Calculated properties

r²SCAN gives the (110) face of ZnSnBi$_2$ (space group I$\bar{4}$2d) (6.9 Å slab) a surface energy per unit area of 0.41 J m⁻². PBEsol predicts that the (11-20) surface of Ta7Mo (space group R-3m) (6.9 Å film) has a computed energy band gap of 0.00 eV.